First-principles data

| Crystal | Space group | Method | Modulus of rigidity [GPa] | Young's modulus [GPa] | Poisson's ratio | Mass per unit volume [g/cm^3] | Bulk modulus (K) [GPa] | A^U |
|---|---|---|---|---|---|---|---|---|
| C12H12AlCl2N | P21 | r2SCAN+rVV10 | 4.8 | 12.6 | 0.31 | 1.45 | 10.6 | 2.2 |